Calculated properties

r2SCAN+U gives rhombohedral F3 Fe1 (R32, rhombohedral) an epitaxial strain on nickel (111) at the optimal symmetry-conserving lattice match of 0.3 %, a minimum coincidence cell area A_min on Ni(111) (misfit ≤ 2%) of 21 Å² and a misfit strain for the best simple lattice match to Ni(111) of 0.3 %.